gaseous Sb(NH2), name: amidoantimony | G0W0@ωB97X-D3(BJ)//ωB97X-D3(BJ) (remark: not checked against measurements; a ground state's spin is unsure) | binding energy of occupied level 1 counted down from the HOMO, degenerate levels counted once: 7.6 eV | binding energy of occupied level 2 counted down from the HOMO, degenerate levels counted once: 8.4 eV | binding energy of occupied level 3 counted down from the HOMO, degenerate levels counted once: 9.9 eV | binding energy of occupied level 4 counted down from the HOMO, degenerate levels counted once: 10.8 eV | binding energy of occupied level 5 counted down from the HOMO, degenerate levels counted once: 11.6 eV | binding energy of occupied level 6 counted down from the HOMO, degenerate levels counted once: 12.6 eV
gaseous Ta(OEt)2, name: diethoxotantalum | G0W0@ωB97X-D3(BJ)//ωB97X-D3(BJ) (remark: not checked against measurements; a ground state's spin is unsure) | binding energy of occupied level 1 counted down from the HOMO, degenerate levels counted once: 6.5 eV | binding energy of occupied level 2 counted down from the HOMO, degenerate levels counted once: 7.0 eV | binding energy of occupied level 3 counted down from the HOMO, degenerate levels counted once: 7.2 eV | binding energy of occupied level 4 counted down from the HOMO, degenerate levels counted once: 10.7 eV | binding energy of occupied level 5 counted down from the HOMO, degenerate levels counted once: 11.4 eV | binding energy of occupied level 6 counted down from the HOMO, degenerate levels counted once: 11.5 eV
gaseous Co(CO)2(NO)(PMe3), name: dicarbonyl(nitrosyl)(trimethylphosphine)cobalt | G0W0@ωB97X-D3(BJ)//ωB97X-D3(BJ) (remark: not checked against measurements; spin-contaminated) | binding energy of occupied level 1 counted down from the HOMO, degenerate levels counted once: 7.5 eV | binding energy of occupied level 2 counted down from the HOMO, degenerate levels counted once: 7.7 eV | binding energy of occupied level 3 counted down from the HOMO, degenerate levels counted once: 7.7 eV | binding energy of occupied level 4 counted down from the HOMO, degenerate levels counted once: 7.8 eV | binding energy of occupied level 5 counted down from the HOMO, degenerate levels counted once: 8.2 eV | binding energy of occupied level 6 counted down from the HOMO, degenerate levels counted once: 8.5 eV
gaseous NI2, name: nitrogen diiodide | G0W0@ωB97X-D3(BJ)//ωB97X-D3(BJ) (remark: not checked against measurements) | binding energy of occupied level 1 counted down from the HOMO, degenerate levels counted once: 9.3 eV | binding energy of occupied level 2 counted down from the HOMO, degenerate levels counted once: 9.6 eV | binding energy of occupied level 3 counted down from the HOMO, degenerate levels counted once: 9.8 eV | binding energy of occupied level 4 counted down from the HOMO, degenerate levels counted once: 9.9 eV | binding energy of occupied level 5 counted down from the HOMO, degenerate levels counted once: 10.5 eV | binding energy of occupied level 6 counted down from the HOMO, degenerate levels counted once: 11.7 eV
gaseous InF, name: indium monofluoride | G0W0@ωB97X-D3(BJ)//ωB97X-D3(BJ) | binding energy of occupied level 1 counted down from the HOMO, degenerate levels counted once: 10.0 eV
gaseous SiMe(OH), name: hydroxo(methyl)silicon | G0W0@ωB97X-D3(BJ)//ωB97X-D3(BJ) | binding energy of occupied level 1 counted down from the HOMO, degenerate levels counted once: 8.7 eV | binding energy of occupied level 2 counted down from the HOMO, degenerate levels counted once: 12.8 eV | binding energy of occupied level 3 counted down from the HOMO, degenerate levels counted once: 12.9 eV | binding energy of occupied level 4 counted down from the HOMO, degenerate levels counted once: 14.0 eV | binding energy of occupied level 5 counted down from the HOMO, degenerate levels counted once: 14.3 eV | binding energy of occupied level 6 counted down from the HOMO, degenerate levels counted once: 14.9 eV
gaseous ZnCl2(OMe2), name: dichloro(dimethyl ether)zinc | G0W0@ωB97X-D3(BJ)//ωB97X-D3(BJ) | binding energy of occupied level 1 counted down from the HOMO, degenerate levels counted once: 11.0 eV
gaseous Ti(C5Me5)(OMe)2, name: dimethoxo(pentamethylcyclopentadienyl)titanium | G0W0@ωB97X-D3(BJ)//ωB97X-D3(BJ) (remark: not checked against measurements) | binding energy of occupied level 1 counted down from the HOMO, degenerate levels counted once: 6.3 eV | binding energy of occupied level 2 counted down from the HOMO, degenerate levels counted once: 7.9 eV | binding energy of occupied level 3 counted down from the HOMO, degenerate levels counted once: 8.1 eV | binding energy of occupied level 4 counted down from the HOMO, degenerate levels counted once: 9.6 eV | binding energy of occupied level 5 counted down from the HOMO, degenerate levels counted once: 10.0 eV | binding energy of occupied level 6 counted down from the HOMO, degenerate levels counted once: 10.4 eV
gaseous W(CO)4(py), name: tetracarbonyl(pyridine)tungsten | G0W0@ωB97X-D3(BJ)//ωB97X-D3(BJ) (remark: not checked against measurements) | binding energy of occupied level 1 counted down from the HOMO, degenerate levels counted once: 7.0 eV | binding energy of occupied level 2 counted down from the HOMO, degenerate levels counted once: 7.2 eV | binding energy of occupied level 3 counted down from the HOMO, degenerate levels counted once: 7.4 eV | binding energy of occupied level 4 counted down from the HOMO, degenerate levels counted once: 10.9 eV | binding energy of occupied level 5 counted down from the HOMO, degenerate levels counted once: 11.8 eV | binding energy of occupied level 6 counted down from the HOMO, degenerate levels counted once: 12.3 eV
gaseous SeCl(OSiMe3), name: chloro(trimethylsiloxo)selenium | G0W0@ωB97X-D3(BJ)//ωB97X-D3(BJ) | binding energy of occupied level 1 counted down from the HOMO, degenerate levels counted once: 8.8 eV | binding energy of occupied level 2 counted down from the HOMO, degenerate levels counted once: 10.8 eV | binding energy of occupied level 3 counted down from the HOMO, degenerate levels counted once: 11.1 eV | binding energy of occupied level 4 counted down from the HOMO, degenerate levels counted once: 11.8 eV | binding energy of occupied level 5 counted down from the HOMO, degenerate levels counted once: 12.1 eV | binding energy of occupied level 6 counted down from the HOMO, degenerate levels counted once: 12.3 eV
gaseous Si(iPr)Cl3, name: trichloro(isopropyl)silane | G0W0@ωB97X-D3(BJ)//ωB97X-D3(BJ) | binding energy of occupied level 1 counted down from the HOMO, degenerate levels counted once: 11.1 eV | binding energy of occupied level 2 counted down from the HOMO, degenerate levels counted once: 11.7 eV | binding energy of occupied level 3 counted down from the HOMO, degenerate levels counted once: 12.1 eV | binding energy of occupied level 4 counted down from the HOMO, degenerate levels counted once: 12.7 eV | binding energy of occupied level 5 counted down from the HOMO, degenerate levels counted once: 12.7 eV | binding energy of occupied level 6 counted down from the HOMO, degenerate levels counted once: 12.8 eV
gaseous PtMe(cod), name: (1,5-cyclooctadiene)(methyl)platinum | G0W0@ωB97X-D3(BJ)//ωB97X-D3(BJ) (remark: not checked against measurements) | binding energy of occupied level 1 counted down from the HOMO, degenerate levels counted once: 6.2 eV | binding energy of occupied level 2 counted down from the HOMO, degenerate levels counted once: 7.9 eV | binding energy of occupied level 3 counted down from the HOMO, degenerate levels counted once: 8.2 eV | binding energy of occupied level 4 counted down from the HOMO, degenerate levels counted once: 8.4 eV | binding energy of occupied level 5 counted down from the HOMO, degenerate levels counted once: 8.7 eV | binding energy of occupied level 6 counted down from the HOMO, degenerate levels counted once: 8.9 eV
gaseous Hf(OMe)3(SMe), name: (methanethiolato)trimethoxohafnium | G0W0@ωB97X-D3(BJ)//ωB97X-D3(BJ) (remark: not checked against measurements) | binding energy of occupied level 1 counted down from the HOMO, degenerate levels counted once: 8.6 eV | binding energy of occupied level 2 counted down from the HOMO, degenerate levels counted once: 9.6 eV | binding energy of occupied level 3 counted down from the HOMO, degenerate levels counted once: 10.3 eV | binding energy of occupied level 4 counted down from the HOMO, degenerate levels counted once: 10.6 eV | binding energy of occupied level 5 counted down from the HOMO, degenerate levels counted once: 10.9 eV | binding energy of occupied level 6 counted down from the HOMO, degenerate levels counted once: 11.3 eV
gaseous Al(acac)2, name: bis(acetylacetonato)aluminium | G0W0@ωB97X-D3(BJ)//ωB97X-D3(BJ) (remark: not checked against measurements) | binding energy of occupied level 1 counted down from the HOMO, degenerate levels counted once: 5.1 eV | binding energy of occupied level 2 counted down from the HOMO, degenerate levels counted once: 8.2 eV | binding energy of occupied level 3 counted down from the HOMO, degenerate levels counted once: 8.7 eV | binding energy of occupied level 4 counted down from the HOMO, degenerate levels counted once: 9.9 eV | binding energy of occupied level 5 counted down from the HOMO, degenerate levels counted once: 10.0 eV | binding energy of occupied level 6 counted down from the HOMO, degenerate levels counted once: 10.1 eV
gaseous Mo(NtBu)(NMe2), name: (tert-butylimido)(dimethylamido)molybdenum | G0W0@ωB97X-D3(BJ)//ωB97X-D3(BJ) (remark: not checked against measurements) | binding energy of occupied level 1 counted down from the HOMO, degenerate levels counted once: 7.2 eV | binding energy of occupied level 2 counted down from the HOMO, degenerate levels counted once: 7.3 eV | binding energy of occupied level 3 counted down from the HOMO, degenerate levels counted once: 7.8 eV | binding energy of occupied level 4 counted down from the HOMO, degenerate levels counted once: 8.2 eV | binding energy of occupied level 5 counted down from the HOMO, degenerate levels counted once: 8.8 eV | binding energy of occupied level 6 counted down from the HOMO, degenerate levels counted once: 9.0 eV
gaseous n-C6H14, name: hexane | G0W0@ωB97X-D3(BJ)//ωB97X-D3(BJ) | binding energy of occupied level 1 counted down from the HOMO, degenerate levels counted once: 11.2 eV | binding energy of occupied level 2 counted down from the HOMO, degenerate levels counted once: 11.8 eV | binding energy of occupied level 3 counted down from the HOMO, degenerate levels counted once: 11.8 eV | binding energy of occupied level 4 counted down from the HOMO, degenerate levels counted once: 12.0 eV | binding energy of occupied level 5 counted down from the HOMO, degenerate levels counted once: 12.4 eV | binding energy of occupied level 6 counted down from the HOMO, degenerate levels counted once: 12.9 eV
gaseous Zr(OMe)4(OH2), name: aquatetramethoxozirconium | G0W0@ωB97X-D3(BJ)//ωB97X-D3(BJ) (remark: not checked against measurements) | binding energy of occupied level 1 counted down from the HOMO, degenerate levels counted once: 9.9 eV | binding energy of occupied level 2 counted down from the HOMO, degenerate levels counted once: 10.2 eV | binding energy of occupied level 3 counted down from the HOMO, degenerate levels counted once: 10.6 eV | binding energy of occupied level 4 counted down from the HOMO, degenerate levels counted once: 10.9 eV | binding energy of occupied level 5 counted down from the HOMO, degenerate levels counted once: 13.2 eV | binding energy of occupied level 6 counted down from the HOMO, degenerate levels counted once: 14.6 eV
gaseous Zn(OEt)2, name: diethoxozinc | G0W0@ωB97X-D3(BJ)//ωB97X-D3(BJ) | binding energy of occupied level 1 counted down from the HOMO, degenerate levels counted once: 9.9 eV
gaseous La(iPrCp), name: (isopropylcyclopentadienyl)lanthanum | G0W0@ωB97X-D3(BJ)//ωB97X-D3(BJ) (remark: not checked against measurements; a ground state's spin is unsure; spin-contaminated) | binding energy of occupied level 1 counted down from the HOMO, degenerate levels counted once: 4.9 eV | binding energy of occupied level 2 counted down from the HOMO, degenerate levels counted once: 8.4 eV | binding energy of occupied level 3 counted down from the HOMO, degenerate levels counted once: 8.6 eV | binding energy of occupied level 4 counted down from the HOMO, degenerate levels counted once: 11.8 eV | binding energy of occupied level 5 counted down from the HOMO, degenerate levels counted once: 11.8 eV | binding energy of occupied level 6 counted down from the HOMO, degenerate levels counted once: 12.1 eV
gaseous Pd(CO), name: carbonylpalladium | G0W0@ωB97X-D3(BJ)//ωB97X-D3(BJ) (remark: not checked against measurements) | binding energy of occupied level 1 counted down from the HOMO, degenerate levels counted once: 8.3 eV | binding energy of occupied level 2 counted down from the HOMO, degenerate levels counted once: 9.0 eV | binding energy of occupied level 3 counted down from the HOMO, degenerate levels counted once: 9.6 eV | binding energy of occupied level 4 counted down from the HOMO, degenerate levels counted once: 15.7 eV | binding energy of occupied level 5 counted down from the HOMO, degenerate levels counted once: 18.9 eV | binding energy of occupied level 6 counted down from the HOMO, degenerate levels counted once: 34.8 eV
gaseous AsH2Et, name: ethylarsine | G0W0@ωB97X-D3(BJ)//ωB97X-D3(BJ) | binding energy of occupied level 1 counted down from the HOMO, degenerate levels counted once: 9.5 eV | binding energy of occupied level 2 counted down from the HOMO, degenerate levels counted once: 11.5 eV | binding energy of occupied level 3 counted down from the HOMO, degenerate levels counted once: 12.3 eV | binding energy of occupied level 4 counted down from the HOMO, degenerate levels counted once: 13.1 eV | binding energy of occupied level 5 counted down from the HOMO, degenerate levels counted once: 13.5 eV | binding energy of occupied level 6 counted down from the HOMO, degenerate levels counted once: 14.7 eV
gaseous WO2Me, name: methyldioxotungsten | G0W0@ωB97X-D3(BJ)//ωB97X-D3(BJ) (remark: not checked against measurements) | binding energy of occupied level 1 counted down from the HOMO, degenerate levels counted once: 9.1 eV | binding energy of occupied level 2 counted down from the HOMO, degenerate levels counted once: 11.3 eV | binding energy of occupied level 3 counted down from the HOMO, degenerate levels counted once: 11.5 eV | binding energy of occupied level 4 counted down from the HOMO, degenerate levels counted once: 12.6 eV | binding energy of occupied level 5 counted down from the HOMO, degenerate levels counted once: 12.9 eV | binding energy of occupied level 6 counted down from the HOMO, degenerate levels counted once: 13.2 eV
gaseous NbMe3, name: trimethylniobium | G0W0@ωB97X-D3(BJ)//ωB97X-D3(BJ) (remark: not checked against measurements) | binding energy of occupied level 1 counted down from the HOMO, degenerate levels counted once: 7.0 eV | binding energy of occupied level 2 counted down from the HOMO, degenerate levels counted once: 7.4 eV | binding energy of occupied level 3 counted down from the HOMO, degenerate levels counted once: 9.5 eV | binding energy of occupied level 4 counted down from the HOMO, degenerate levels counted once: 9.7 eV | binding energy of occupied level 5 counted down from the HOMO, degenerate levels counted once: 10.5 eV | binding energy of occupied level 6 counted down from the HOMO, degenerate levels counted once: 13.5 eV
gaseous Ta(SiMe3)F4, name: tetrafluoro(trimethylsilyl)tantalum | G0W0@ωB97X-D3(BJ)//ωB97X-D3(BJ) (remark: not checked against measurements) | binding energy of occupied level 1 counted down from the HOMO, degenerate levels counted once: 9.6 eV | binding energy of occupied level 2 counted down from the HOMO, degenerate levels counted once: 11.4 eV | binding energy of occupied level 3 counted down from the HOMO, degenerate levels counted once: 13.9 eV | binding energy of occupied level 4 counted down from the HOMO, degenerate levels counted once: 14.2 eV | binding energy of occupied level 5 counted down from the HOMO, degenerate levels counted once: 14.5 eV | binding energy of occupied level 6 counted down from the HOMO, degenerate levels counted once: 14.5 eV